formula & symmetry & case & theory & result \\
\hline
Ag3SnSe4 & I-42m & Cd substituting for Ag (site 2 of 2), 1 in 12 & r2SCAN+SOC & D(E) averaged from about 0.4 eV below to about 0.4 eV above E_F 0.471 states/eV per atom \\
LaIr4B4 & P42/n & (0 0 1) slab, 7.9 Å film & DFT-HSE06 & calculated energy band gap 0.00 eV \\
RhPd8 & I4/mmm & neutral H interstitial defect, 27-atom cell & SCAN+rVV10 & D(E) averaged from about 0.4 eV below to about 0.4 eV above E_F 1.631 states/eV per atom \\
TaCl3Br & C2/m & - & MACE-MPA-0+D3(BJ) (machine-learned potential) & G_H 9.92 GPa; Hill-averaged Young's modulus 24.55 GPa; highest zone-center phonon frequency of the computed cell 352.6 cm-1; VRH Poisson's ratio 0.237 \\